sodium zinc arsenide (NaZn4As3) (space group R-3m) by DFT-r2SCAN => average QTAIM charge of Na 0.85 e, average QTAIM charge of Zn 0.57 e, average QTAIM charge of As -1.05 e
intermetallic HfZrTi (space group P6_3/mmc) by DFT-r2SCAN => average QTAIM charge of Hf 0.26 e, average QTAIM charge of Zr -0.17 e, average QTAIM charge of Ti -0.09 e
TmPtGe2 (space group Immm) by DFT-r2SCAN => average QTAIM charge of Tm 1.69 e, average QTAIM charge of Pt -1.40 e, average QTAIM charge of Ge -0.15 e
cesium potassium aluminum chloride (Cs2KAlCl6) (space group Fm-3m) by r2SCAN+rVV10 => average QTAIM charge of Cs 0.88 e, average QTAIM charge of K 0.84 e, average QTAIM charge of Al 2.48 e, average QTAIM charge of Cl -0.85 e
niobium manganese arsenide (NbMnAs2) (space group Pnma) by DFT-r2SCAN => average QTAIM charge of Nb 1.22 e, average QTAIM charge of Mn 0.69 e, average QTAIM charge of As -0.95 e
C14H12Cl2N2O2Os (space group C2/c) by r2SCAN+rVV10 => average QTAIM charge of N -1.33 e, average QTAIM charge of H 0.08 e, average QTAIM charge of Os 1.38 e, average QTAIM charge of C 0.28 e, average QTAIM charge of O -1.21 e, average QTAIM charge of Cl -0.58 e
NH4BeCl3 (space group P1) by r2SCAN+rVV10 => average QTAIM charge of N -1.14 e, average QTAIM charge of H 0.49 e, average QTAIM charge of Be 1.72 e, average QTAIM charge of Cl -0.85 e
calcium bismuth indium oxide (CaBiIn2O6) (space group R3) by DFT-r2SCAN => average QTAIM charge of Ca 1.61 e, average QTAIM charge of Bi 2.14 e, average QTAIM charge of In 1.94 e, average QTAIM charge of O -1.27 e
barium tantalum arsenide (Ba2TaAs3) (space group Cmcm) by r2SCAN+rVV10 => average QTAIM charge of Ba 1.29 e, average QTAIM charge of Ta 1.26 e, average QTAIM charge of As -1.28 e
VPO4·H2O (space group C2/c) by r2SCAN+U => average QTAIM charge of V 2.04 e, average QTAIM charge of H 0.66 e, average QTAIM charge of P 3.89 e, average QTAIM charge of O -1.45 e
intermetallic La2MgGa2 (space group P4/mbm) by DFT-r2SCAN => average QTAIM charge of La 1.22 e, average QTAIM charge of Mg 0.81 e, average QTAIM charge of Ga -1.63 e
intermetallic TiNi2Rh (space group P4/mmm) by DFT-r2SCAN => average QTAIM charge of Ti 1.50 e, average QTAIM charge of Ni -0.32 e, average QTAIM charge of Rh -0.85 e
TiGeO3 (space group R-3) by r2SCAN+U+rVV10 => average QTAIM charge of Ti 2.36 e, average QTAIM charge of Ge 1.39 e, average QTAIM charge of O -1.25 e
YRu4Sn6 (space group I-42m) by DFT-r2SCAN => average QTAIM charge of Y 1.74 e, average QTAIM charge of Ru -0.84 e, average QTAIM charge of Sn 0.27 e
lanthanum hafnium iridium germanide (La2HfIr4Ge3) (space group P-4m2) by DFT-r2SCAN => average QTAIM charge of La 1.60 e, average QTAIM charge of Hf 1.59 e, average QTAIM charge of Ir -1.26 e, average QTAIM charge of Ge 0.09 e
intermetallic In2Ga3 (space group R-3m) by DFT-r2SCAN => average QTAIM charge of In 0.06 e, average QTAIM charge of Ga -0.04 e